Computed values

## Na2PdPtIn [Cc]
r²SCAN+rVV10 results
net magnetic moment μ: 0.00 μB/atom

## GaMn₂C [R3̄m, #166]
r2SCAN results
V/N: 11.3 A^3/atom

## Hf₇Mg₈PbF₄₈ [Fm3̄m, #225]
r2SCAN results
net magnetic moment μ: 0.00 μB/atom

## copper(III) fluoride (CuF₃) [Fd3̄m, #227]
r²SCAN+U results
V/N: 15.4 A^3/atom

## Cu8SiS6 [Pmn21]
HSE06 results
p-type Fermi surface complexity factor calculated with the HSE06 hybrid functional: 1.0
HSE06 hole effective mass along the lightest direction: 1.02 mₑ
HSE06-calculated hole mass mh along the highest-mass direction: 2.56 mₑ
smallest HSE06 direct gap between the top two valence bands near the band edge: 0.11 eV
assured hole Fermi surface complexity factor (HSE06): 1.0
assured HSE06 hole DOS effective mass: 1.42 mₑ

## In₂RhMg [Fm3̄m, #225]
r²SCAN+rVV10 results
crystallographic density Dx: 8.24 g/cm^3
decomposition energy (negative if stable): 147 meV/atom
atomisation energy per atom: 3.49 eV per atom
electronic DOS g(EF): 0.33 per eV per atom

## CuNb3O8 [P21/m], (001) surface
r²SCAN+U+rVV10 results
surface energy σ: 0.10 J m⁻²

## Cu₃Y₄Ca₈O₆N₆ [Immm, #71]
r2SCAN results
V/N: 14.4 A^3/atom

## RuCaO₄ [Pbcn, #60]
r2SCAN results
V/N: 13.2 A^3/atom

## TaAlSrBaO₆ [F4̄3m, #216], (211) surface plane
r2SCAN results
surface energy σ: 1.49 J m⁻²

## Ga₁₅ZnCu₁₆Se₁₆S₁₅I [P1, #1]
r2SCAN results
Debye sound velocity: 2.85 km/s
highest acoustic velocity v_max over all propagation directions: 5.19 km/s
min. single-crystal sound speed (all directions): 2.03 km/s
acoustic impedance Z (polycrystal): 24.6 MRayl
Cahill minimum thermal conductivity κ_min at 300 K: 0.69 W/m·K

## Zn2SiO4 [I-42d]
r2SCAN results
net magnetic moment μ: 0.00 μB/atom

## nickel chromate (NiCrO₄) [Cmcm, #63], (011) surface plane, slab: large
the study of adsorption in HSE06 (starting from r²SCAN's structures) results
OH adsorption energy (HSE06): 1.88 eV

## CsAl2SbTe2 [P42/mmc], (001) surface, atoms: as cut
r²SCAN+rVV10 results
semilocal IP: 0.98 eV
electron affinity at the semilocal level: -0.35 eV

## Nb8FeSi3 [P422]
r2SCAN results
crystallographic density Dx: 7.53 g/cm^3
decomposition energy (negative if stable): 24 meV/atom
atomisation energy per atom: 6.32 eV per atom
electronic DOS g(EF): 0.84 per eV per atom

## LuScC [R3m]
r²SCAN+D4 results
bulk modulus K: 82 GPa

## Al₂CdAgLiS₅ [C222, #21]
HSE06 results
calculated Eg (direct): 3.33 eV

## NdP2 [P21/c]
r2SCAN results
V/N: 21.7 A^3/atom

## Ge₃Si [P3m1, #156]
HSE06 results
calculated Eg (direct): 0.66 eV
calculated band-gap energy (incl. SOC): 0.56 eV

## TbNiP [P63/mmc]
r2SCAN results
heat of formation: -1.35 eV per atom

## Li3YPt2In2 [R-3m]
r2SCAN results
crystallographic density Dx: 8.07 g/cm^3
atomisation energy per atom: 3.84 eV per atom
electronic DOS g(EF): 0.376 per eV per atom

## PdNiF₈ [C2, #5], fluorine-site oxygen
r²SCAN+rVV10, against HSE06's band edges results
acceptor-related photoluminescence band maximum ħω_max: 2.22 eV
classical carrier capture barrier ΔEb: 9.43 eV

## mercury tungstate (HgWO₄) [C2/c, #15]
r²SCAN+rVV10 results
crystallographic density Dx: 9.31 g/cm^3
decomposition energy (negative if stable): -35 meV/atom
atomisation energy per atom: 5.16 eV per atom
experiment: density = 9.212 g/cm³ (monoclinic)

## HfTaMn2Co4Sb4 [I-4]
r2SCAN results
net magnetic moment μ: 0.58 μB/atom